Simulation summary

transition-state theory on optB88-vdW//r2SCAN+rVV10 run on amorphous SiO₂ with 4.1 OH/nm², bis(cyclopentadienyl)ruthenium adsorbed on a full inhibitor layer of bis(dimethylamino)dimethylsilane (bound by SiMe2(NMe2)2 + H* → SiC4H12N* + C2H7N; 2.1 per nm²), 1.45 nm² cell (remark: not checked against measurements; one patch of a glass that a learned potential made; the slab has a lower form; with estimated vibrations) finished: Arrhenius activation energy of molecular desorption at 250 °C = 0.87 eV, log10 of the molecular desorption rate constant in s⁻¹ at 150 °C = 5.9, log10 of the molecular desorption rate constant in s⁻¹ at 250 °C = 7.9, log10 of the molecular desorption rate constant in s⁻¹ at 350 °C = 9.2
transition-state theory on optB88-vdW//r2SCAN+rVV10 run on W (110), bare, WCl5 adsorbed on a full inhibitor layer of (dimethylamino)trimethylsilane (bound by SiMe3(NMe2) → SiC5H14N* + ½ H2; 2.0 per nm²), less one molecule per cell,, 1.48 nm² cell (remark: not checked against measurements; with estimated vibrations) finished: Arrhenius activation energy of molecular desorption at 400 °C = 6.05 eV, log10 of the molecular desorption rate constant in s⁻¹ at 250 °C = -40.8, log10 of the molecular desorption rate constant in s⁻¹ at 400 °C = -27.7, log10 of the molecular desorption rate constant in s⁻¹ at 550 °C = -19.5
transition-state theory on rev-vdW-DF2//r2SCAN+rVV10 run on amorphous Al₂O₃ with 7.2 OH/nm², Mo(CO)6 adsorbed on a full inhibitor layer of trichloro(propyl)silane (bound by Si(nPr)Cl3 + H* → SiC3H7Cl2* + HCl; 2.7 per nm²), 1.11 nm² cell (remark: not checked against measurements; one patch of a glass that a learned potential made; the slab has a lower form; with estimated vibrations) finished: Arrhenius activation energy of molecular desorption at 250 °C = 0.49 eV, log10 of the molecular desorption rate constant in s⁻¹ at 150 °C = 10.5, log10 of the molecular desorption rate constant in s⁻¹ at 250 °C = 11.7, log10 of the molecular desorption rate constant in s⁻¹ at 350 °C = 12.4
transition-state theory on r2SCAN+rVV10 run on amorphous Si₃N₄ with 4.3×10¹⁴ cm⁻² NH₂ and 4.3×10¹⁴ cm⁻² NH, trimethylaluminium adsorbed, 1.16 nm² cell (remark: not checked against measurements; one patch of a glass that a learned potential made; the slab has a lower form) finished: Arrhenius activation energy of molecular desorption at 250 °C = 1.53 eV, log10 of the pre-exponential for desorption of the adsorbed molecule without reaction, in s⁻¹, at 250 °C = 18.9, log10 of the molecular desorption rate constant in s⁻¹ at 150 °C = 0.6, log10 of the molecular desorption rate constant in s⁻¹ at 250 °C = 4.1, log10 of the molecular desorption rate constant in s⁻¹ at 350 °C = 6.5, log10 of the molecular desorption rate constant in s⁻¹ at 450 °C = 8.2
transition-state theory on optB88-vdW//r2SCAN+rVV10 run on bare TiN(100) slab, MoO2Cl2 adsorbed on a full inhibitor layer of ethanethiol (bound by EtSH → C2H5S* + ½ H2; 5.0 per nm²), less one molecule per cell,, 1.78 nm² cell (remark: not checked against measurements; its electronic state is in doubt; the inhibitors move aside, over an unknown barrier; with estimated vibrations) finished: Arrhenius activation energy of molecular desorption at 400 °C = 2.68 eV, log10 of the molecular desorption rate constant in s⁻¹ at 250 °C = -6.7, log10 of the molecular desorption rate constant in s⁻¹ at 400 °C = -1.0, log10 of the molecular desorption rate constant in s⁻¹ at 550 °C = 2.7
transition-state theory on rev-vdW-DF2//r2SCAN+rVV10 run on bare Cu(111), HfCl4 adsorbed on a full inhibitor layer of 2,2,6,6-tetramethyl-3,5-heptanedione (enol) (bound by Hthd → C11H19O2* + ½ H2; 1.3 per nm²), less one molecule per cell,, 1.48 nm² cell (remark: not checked against measurements; with estimated vibrations) finished: Arrhenius activation energy of molecular desorption at 250 °C = 0.98 eV, log10 of the molecular desorption rate constant in s⁻¹ at 150 °C = 5.2, log10 of the molecular desorption rate constant in s⁻¹ at 250 °C = 7.4, log10 of the molecular desorption rate constant in s⁻¹ at 350 °C = 8.9
transition-state theory on rev-vdW-DF2//r2SCAN+rVV10 run on amorphous HfO₂ with 6.7 OH/nm², (ethylcyclopentadienyl)(pyrrolyl)ruthenium adsorbed, 1.19 nm² cell (remark: not checked against measurements; one patch of a glass that a learned potential made) finished: Arrhenius activation energy of molecular desorption at 250 °C = 1.49 eV, log10 of the molecular desorption rate constant in s⁻¹ at 150 °C = 0.9, log10 of the molecular desorption rate constant in s⁻¹ at 250 °C = 4.3, log10 of the molecular desorption rate constant in s⁻¹ at 350 °C = 6.6, log10 of the molecular desorption rate constant in s⁻¹ at 450 °C = 8.2
transition-state theory on optB88-vdW//r2SCAN+rVV10 run on Ru (0001), bare, MoF6 adsorbed, 1.01 nm² cell (remark: not checked against measurements) finished: Arrhenius activation energy of molecular desorption at 250 °C = 1.52 eV, log10 of the molecular desorption rate constant in s⁻¹ at 150 °C = -0.5, log10 of the molecular desorption rate constant in s⁻¹ at 250 °C = 2.9, log10 of the molecular desorption rate constant in s⁻¹ at 350 °C = 5.3, log10 of the molecular desorption rate constant in s⁻¹ at 450 °C = 6.9
transition-state theory on HSE06-D3(BJ)//r2SCAN+rVV10 run on Si(100)-2×1:H, with a single H on every dimer atom, HfCl4 adsorbed, 1.18 nm² cell (remark: not checked against measurements) finished: Arrhenius activation energy of molecular desorption at 250 °C = 0.59 eV, log10 of the molecular desorption rate constant in s⁻¹ at 150 °C = 9.2, log10 of the molecular desorption rate constant in s⁻¹ at 250 °C = 10.6, log10 of the molecular desorption rate constant in s⁻¹ at 350 °C = 11.5, log10 of the molecular desorption rate constant in s⁻¹ at 450 °C = 12.1